First-principles data

Q: What does r²SCAN give for Ni3InSn2 (P6/mmm)?
A: The mass density is 8.60 g/cm^3, the formation energy ΔEcp relative to the most competing phases is -9 meV/atom, the cohesive energy of the solid is 4.05 eV per atom and the DOS(EF) is 0.33 per eV per atom.

Task: estimate the r2SCAN+rVV10 result for LaGeBi (Cmcm).
Answer: formation energy -0.84 eV per atom